- orthorhombic LiInS₂ in Pna2₁: r²SCAN EB of the lowest-lying exciton with ionic screening included 0.0843 eV, radius aX of the lowest-lying exciton (lattice polarisation included) 11.9 Å, ħω_ph at 90% of cumulative ionic screening 51 meV, phonon-screening-induced relative reduction in Eb of the lowest exciton 42 %, Eb(direct exciton)/ħω(highest polar phonons) 1.66
- orthorhombic Ba₂CdSe₃ in Pnma: r²SCAN+rVV10 EB of the lowest-lying exciton with ionic screening included 0.0316 eV, radius aX of the lowest-lying exciton (lattice polarisation included) 19.4 Å, ħω_ph at 90% of cumulative ionic screening 25 meV, phonon-screening-induced relative reduction in Eb of the lowest exciton 60 %, Eb(direct exciton)/ħω(highest polar phonons) 1.26
- hexagonal Na₂LiP in P6₃/mmc: r²SCAN EB of the lowest-lying exciton with ionic screening included 0.0230 eV, radius aX of the lowest-lying exciton (lattice polarisation included) 27.9 Å, phonon-screening-induced relative reduction in Eb of the lowest exciton 60 %, ħω_ph at 90% of cumulative ionic screening 48 meV
- 6R-PbI₂ in R3̄m: r²SCAN+rVV10 EB of the lowest-lying exciton with ionic screening included 0.0640 eV, radius aX of the lowest-lying exciton (lattice polarisation included) 11.5 Å, ħω_ph at 90% of cumulative ionic screening 15 meV, phonon-screening-induced relative reduction in Eb of the lowest exciton 48 %, Eb(direct exciton)/ħω(highest polar phonons) 4.20
- Rb5Na3Te4 in Pm: r²SCAN+rVV10 EB of the lowest-lying exciton with ionic screening included 0.0996 eV, radius aX of the lowest-lying exciton (lattice polarisation included) 11.4 Å, ħω_ph at 90% of cumulative ionic screening 21 meV, phonon-screening-induced relative reduction in Eb of the lowest exciton 42 %, Eb(direct exciton)/ħω(highest polar phonons) 4.63
- TlI in Fm-3m: r²SCAN+rVV10 EB of the lowest-lying exciton with ionic screening included 0.0314 eV, radius aX of the lowest-lying exciton (lattice polarisation included) 20.1 Å, ħω_ph at 90% of cumulative ionic screening 12 meV, phonon-screening-induced relative reduction in Eb of the lowest exciton 55 %, Eb(direct exciton)/ħω(highest polar phonons) 2.72
- CsK2Sb in Fm-3m: r²SCAN+rVV10 EB of the lowest-lying exciton with ionic screening included 0.0201 eV, radius aX of the lowest-lying exciton (lattice polarisation included) 28.8 Å, phonon-screening-induced relative reduction in Eb of the lowest exciton 58 %, ħω_ph at 90% of cumulative ionic screening 16 meV
- cubic Hg₃Sb₂Se₆ in I4̄3m: r²SCAN+rVV10 EB of the lowest-lying exciton with ionic screening included 0.0463 eV, radius aX of the lowest-lying exciton (lattice polarisation included) 13.6 Å, ħω_ph at 90% of cumulative ionic screening 26 meV, phonon-screening-induced relative reduction in Eb of the lowest exciton 40 %, Eb(direct exciton)/ħω(highest polar phonons) 1.75